DFT-r2SCAN run on TiAl3 (I4/mmm), Cl trapped at a vacancy of Al, the lowest of the inequivalent Al sites, Cl next to 4 Ti and 8 Al (remark: not checked against measurements) finished: binding energy of interstitial Cl to the vacancy (positive if they attract, without zero-point energy) = 4.93 eV, binding energy of interstitial Cl to the vacancy (positive if they attract, with zero-point energy) = 4.95 eV
DFT-HSE06 run on 3C-silicon carbide, Ir-for-C substitution, charge state +1 (remark: from a small supercell, whose images affect the defect strongly) finished: distance from Ir to Si (the 4 nearest Si) = 2.19 Å, stretching force constant between Ir and Si (the 4 nearest Si) = 20.5 eV/Å²
RPBE run on Ag_3 cluster adsorbed on W(110), most stable configuration found, no reaction with the surface (remark: the same calculation in r2SCAN+rVV10 missed its lab check) finished: binding energy per atom against isolated adatoms (positive if bound) = 0.01 eV, energy to detach one atom as an isolated adatom = -0.01 eV, energy per atom relative to the bulk metal = -0.30 eV, binding energy per atom against free atoms (positive if bound) = 2.32 eV
harmonic transition-state theory on rev-vdW-DF2 run on Co–CH2CHCH bond cleavage in adsorbed Co(CH2CHCH), giving Co* + CH2CHCH*, on Co(0001) (remark: this method missed its lab check on barriers; the saddle has no imaginary mode on a rigid slab) finished: log10 of the forward rate constant in s⁻¹ (200 °C) = 11.8, log10 of the forward rate constant in s⁻¹ (300 °C) = 11.9, log10 of the forward rate constant in s⁻¹ (400 °C) = 12.0, log10 of the backward rate constant in s⁻¹ (300 °C, per site at unit coverages) = 11.4
transition-state theory on r²SCAN+rVV10 run on bare TiN(100) surface, reaction RuO4 → RuO3* + O* at a full inhibitor layer of 1,3-dimethylimidazol-2-ylidene (bound by IMe → C5H7N2* + ½ H2; 3.4 per nm²), less one molecule per cell,, 10 Pa gas pressure, 1.78 nm² cell (remark: not checked against measurements; from a constrained structure, not a true saddle; its electronic state is in doubt; other bonds change too; with estimated vibrations) finished: log10 of the reverse rate constant in s⁻¹ (250 °C) = 1.9, log10 of the reaction probability per collision (250 °C) = 0.0
scalar-relativistic r²SCAN run on an isolated pair of neutral Ti and Ge atoms, lowest electronic state found, relative to the separate atoms (remark: not checked against measurements) finished: interaction energy (0.6 Å apart) = 658.6 eV, interaction energy (0.7 Å apart) = 391.5 eV, interaction energy (0.8 Å apart) = 247.1 eV
HSE06 on r²SCAN+rVV10 geometries run on free-standing ZrO2 slab (parent phase: antipolar orthorhombic Pbca, orientation: (100), cation layers: 6), indexed with a = 10.1 Å, b = 5.3 Å, c = 5.1 Å, coverage of 1 HCl per 27 Å² on each surface (remark: not checked against measurements) finished: surface energy (mean of both faces, relative to the crystal and free HCl at 0 K) = 0.65 J/m², energy relative to the bulk monoclinic (P21/c) phase and free HCl at 0 K = 235.1 meV per cation, energy of the crystal that it was cut from relative to the bulk monoclinic (P21/c) phase = 55.1 meV per cation, energy change from the bare film (per HCl taken up, negative if favorable) = -1.846 eV
ωB97X-D3(BJ) run on transition state for the gas-phase ligand-exchange reaction SnCl2 + Si2H6 → SnHCl + SiH3SiH2Cl, on the singlet potential energy surface finished: Si-Cl distance (forming bond) = 2.38 Å, Si-Cl Mayer bond order (forming bond) = 0.60
RPBE run on Sn_4 on clean β-Mo2N(001), prior to any reaction with the substrate (remark: the same calculation in r2SCAN+rVV10 missed its lab check) finished: energy of the heaped or upright form less the flat-lying form = 0.68 eV
r²SCAN+rVV10 with HSE06 band edges run on GeAsSe (Pnna), interstitial Al (remark: a lower state may be missing; an unsure finite-size correction) finished: transition level above valence band (+3/+1) = 1.10 eV, transition level below conduction band (+3/+1) = 1.17 eV
rev-vdW-DF2 run on individual nickel atom adsorbed on Si(111) whose outermost atoms are each terminated by one hydrogen atom, reactive adsorption included (remark: the same calculation in r2SCAN+rVV10 missed its lab check; an atom lies within the surface; it reacts with the surface, and a lower structure may well be missing; the program warned about an electronic state) finished: binding energy against the free atom (positive if bound) = 4.00 eV
scalar-relativistic MP2 run on an isolated pair of neutral Si and Cl atoms, lowest electronic state found, head-on collision, by centre-of-mass energy (remark: not checked against measurements) finished: distance of closest approach (at 1000 eV) = 0.4221 Å, distance of closest approach (at 3000 eV) = 0.2563 Å
r²SCAN+rVV10 run on initially clean NiSi(010) (Pnma setting, b the shortest axis) after adsorption of 0.9 Cl/nm², reaction HCl(g) → Cl(surface) + 1/2 H2(g), 1.13 nm² supercell (remark: not checked against measurements; the starting surface has a lower form) finished: mean reaction energy (from zero up to this coverage) = -1.64 eV
RPBE on r²SCAN+rVV10 geometries run on shorted SrVO3(001)/BaTiO3(001)/SrVO3(001) MFM stack (tetragonal P4mm ferroelectric, SrO electrode termination), ferroelectric thickness 17 cation layers, TiO2 terminal planes, cubic perovskite SrVO3 contacts strained to match the film, ideally abrupt interfaces, one domain (remark: the same calculation in r2SCAN+rVV10 missed its lab check; sensitive to spin; carriers spilled into the film in r2SCAN+rVV10, so barriers and fields reflect a pinned band edge, not the interface; includes any change in the interface's bonding) finished: change in the electron barrier on polarization switching (pointing away from the electrode minus toward it) = 0.56 eV
r²SCAN-D4//ωB97X-D3(BJ) run on gas-phase dissociative ionization e⁻ + ZrF4(SMe2) → ZrF4 + Me2S⁺ + 2 e⁻ (remark: not checked against measurements) finished: thermochemical threshold energy at 0 K = 9.11 eV
HSE06 ΔSCF on r²SCAN geometries run on amorphous In2O3, In atom (neighbours O at 2.06, 2.11, 2.15, 2.21, 2.21 and 2.57 Å; nearest metal In at 3.20 Å; 2.77 Å from the defect) at interstitial H (charge +1; as a hydroxyl; nearest metals In at 2.6 Å, In at 2.6 Å, In at 2.8 Å, In at 2.8 Å and In at 3.5 Å) (remark: not checked against measurements; a learned potential made the glass; without the cell's charged background, about 0.2 eV higher per unit of positive charge) finished: core-level In 3d binding-energy shift (relative to its element's mean in the defect-free film) = 0.08 eV
LAK on r²SCAN geometries run on a-Ga-Zn-O (cation ratio Ga:Zn = 5:1), Ga atom (neighbours O at 1.80, 1.83 and 1.84 Å; nearest metal Ga at 2.51 Å; 4.83 Å from the defect) with the most spin in its sphere at an O vacancy holding one H (charge 0; as H on metal; the missing O was bonded to 3 Ga; nearest metals Ga at 1.7 Å, Ga at 1.8 Å, Ga at 2.4 Å, Ga at 3.4 Å and Ga at 3.7 Å) (remark: not checked against measurements; a learned potential made the glass; the isotropic part lacks core polarization; this form is never the stable one in HSE06) finished: isotropic ⁶⁹Ga hyperfine coupling = 1152 MHz, principal ⁶⁹Ga hyperfine value (smallest in size) = 1069 MHz, principal ⁶⁹Ga hyperfine value (middle in size) = 1070 MHz, principal ⁶⁹Ga hyperfine value (largest in size) = 1316 MHz
RPBE//r²SCAN+rVV10 run on Si0.5Ge0.5(100)-(2×1), with one H on each dimer atom, after adsorbing 3.3 HF per nm², removal of one surface atom as GeH2(g), 1.23 nm² cell (remark: not checked against measurements; a rebuilt layer, which a real surface needn't reach; an upper bound; one random arrangement of the alloy) finished: removal energy (at the easiest site found, with any ligands taken from the surface) = 1.91 eV
r²SCAN+rVV10//rev-vdW-DF2 run on reaction Ir(C2H4)2Cp(g) + 1/4 CH3OH(g) → Ir(s) + CpH(g) + 2 C2H4(g) + 1/4 CO(g) (remark: this method missed its lab check, putting depositions too far uphill) finished: electronic reaction energy = 0.50 eV, reaction free energy with each gas at 1 bar (200 °C) = -1.16 eV, reaction free energy with each gas at 1 bar (300 °C) = -1.48 eV, reaction free energy with each gas at 1 bar (400 °C) = -1.79 eV
LAK run on Ta5Ge3 (I4/mcm), cell and coordinates from the r²SCAN meta-GGA finished: product ρλ of resistivity and mean free path (constant mean free path, along a) = 33.1 ×10⁻¹⁶ Ω m², product ρλ of resistivity and mean free path (constant mean free path, along c) = 23.7 ×10⁻¹⁶ Ω m², product ρλ of resistivity and mean free path (constant mean free path, from the conductivity's mean over directions) = 29.3 ×10⁻¹⁶ Ω m²
r²SCAN+rVV10 run on freestanding (010) film of orthorhombic TiO2 (brookite, space group Pbca) with a thickness of 7 cation layers, indices defined for lattice constants 9.2, 5.4, 5.1 Å, nothing adsorbed (remark: not checked against measurements) finished: mean bond length of O bound to 2 cations (at the surface) = 1.83 Å, mean Bader charge of O bound to 2 cations (at the surface) = -1.08 e, mean bond length of O bound to 3 cations (at the surface) = 1.94 Å, mean Bader charge of O bound to 3 cations (at the surface) = -1.17 e
LAK + Landauer transport run on Cu substituting for Al at the Σ9 (221)[1-10] symmetric tilt grain boundary in CsCl-type RuAl, 1.25 solute atoms per nm² (remark: the same calculation in r2SCAN missed its lab check on pure metals' clean boundaries; may not be converged) finished: specific resistance added to the clean boundary's = 0.097 fΩ m², specific resistance = 0.998 fΩ m², mean electron reflection probability = 57.9 %, Landauer conductance per area = 0.5798 ×10¹⁵ S/m²
B2GP-PLYP-D3(BJ)//ωB97X-D3(BJ) run on gas-phase dissociative ionization e⁻ + GaMe2(OSiMe3) → GaMe(OSiMe3)⁺ + CH3 + 2 e⁻ (remark: not checked against measurements) finished: thermochemical threshold energy at 0 K = 9.38 eV
transition-state theory on optB88-vdW//r²SCAN+rVV10 run on OH-terminated amorphous SiO2 (4.1 OH nm⁻²), reaction O-H* + IMe → O* and (IMe·H)* (IMe = 1,3-dimethylimidazol-2-ylidene), 10 Pa gas pressure, 1.45 nm² cell (remark: r2SCAN+rVV10 missed its lab check on sticking probabilities; no saddle was found; one patch of a glass that a learned potential made; the reference surface relaxed to a lower form; the slab has a lower form) finished: log10 of the forward rate per site in s⁻¹, ignoring the reverse reaction (250 °C) = 4.4